{"compound": "O3OsTl", "space_group": "R-3", "method": "r²SCAN", "D_calc [g/cm³]": 8.791}
{"compound": "SrZrO3", "space_group": "Pnma", "system": "Bi substituting for Sr, 1 in 8", "method": "r2SCAN+D3(BJ)-ATM", "net spin magnetisation per cell [μ_B]": 1}